r²SCAN+rVV10 gives ZrO<sub>2</sub> (polar orthorhombic Pca2₁) doped with Y on 12.5% of the cation sublattice and charge-balanced by vacancies on 3.12% of O sites ((001) layer strained biaxially by -2%, random alloy modelled by a single Zr<sub>28</sub>Y<sub>4</sub>O<sub>62</sub> SQS, no domain walls, long axis as 1 and polarization direction as 3, fluorite taken as the nonpolar reference) (remark: not checked against measurements; a more distorted form of the stress-free polar phase is lower; linear only in small strains) a stiffness matrix element C44 of 67 GPa, a stiffness matrix element C55 of 68 GPa and a stiffness matrix element C66 of 108 GPa.
r2SCAN meta-GGA predicts that polar o-ZrO<sub>2</sub> with 6.25% of the cations replaced by Sn ((111) layer strained biaxially by +2%, random alloy modelled by a single Zr<sub>30</sub>Sn<sub>2</sub>O<sub>64</sub> SQS, no domain walls, long axis as 1 and polarization direction as 3, fluorite taken as the nonpolar reference) (remark: not checked against measurements) has a stiffness matrix element C44 of 79 GPa, a stiffness matrix element C55 of 46 GPa and a stiffness matrix element C66 of 93 GPa.
DFT-LDA predicts that polar orthorhombic HfO<sub>2</sub> (space group Pca2_1) with 12.5% of the cations replaced by Al and 6.25% by Mo (zero stress, single Hf<sub>26</sub>Al<sub>4</sub>Mo<sub>2</sub>O<sub>64</sub> SQS, single domain, axis 1 ∥ long axis, axis 3 ∥ P (fluorite reference)) (remark: not checked against measurements) has a stiffness matrix element C44 of 76 GPa, a stiffness matrix element C55 of 67 GPa and a stiffness matrix element C66 of 112 GPa.
DFT (PBEsol) predicts that cation–anion codoped Pca2₁ Hf<sub>0.5</sub>Zr<sub>0.5</sub>O<sub>2</sub> (Y on 6.25% of cation sites, Cl on 3.12% of anion sites) (zero stress, single Hf<sub>15</sub>Zr<sub>15</sub>Y<sub>2</sub>O<sub>62</sub>Cl<sub>2</sub> SQS, single domain, axis 1 ∥ long axis, axis 3 ∥ P (fluorite reference)) (remark: not checked against measurements) has a stiffness matrix element C44 of 80 GPa, a stiffness matrix element C55 of 83 GPa and a stiffness matrix element C66 of 115 GPa.